Calculated properties

Task: estimate the r2SCAN+rVV10 result for the reaction Si-O + NH3 → Si-NH2 + H-O of one molecule with one Si-O bond in densified a-SiO2 (at one 1.63 Å bond picked for a low product, with the attacked Si bonded to 4 O, and the leaving O to 2 Si at an angle of 138° to the bond) (remark: barely checked against measurements; the glass is a bond-switching model; other bonds change too; probably about 0.2 eV too low, to judge by coupled cluster on molecules; includes the molecule's move from another atom, where it may react more easily).
Answer: energy barrier relative to the most stable pre-reaction complex at the bond 0.83 eV

Task: estimate the HSE06-D3(BJ)//r2SCAN+rVV10 with a ωB97M-V cluster correction result for the etch step (*Si)(*SiH)SiF2 + HF(g) + NH3(g) → (*Si)SiF3 + *SiH2 + NH3(g) (HF breaking the Si-Si chain bond, with NH3 as the proton's relay; once the site has reacted with 1 HF) on (110)-oriented silicon in which every top surface atom carries one H atom (1.25 nm² cell) (remark: r2SCAN+rVV10 missed its lab check on barriers).
Answer: activation energy from the adsorbed state 0.90 eV